## LaTlTe2 (R3m, no. 160), on the lattice of KLaTe2
HSE06 results
calculated bandgap: 1.6 eV

## AuK2Br2Cl2 (Cmmm, no. 65), -1.5% biaxial strain in the (001) plane
HISS+SOC results
calculated bandgap: 0.0 eV

## α-BeO
TASK results
calculated bandgap: 9.9 eV
observed: band gap 10.6 eV

## AuPt6As (Fm-3m, no. 225), on the lattice of Pt6AuSb
HISS results
calculated bandgap: 0.0 eV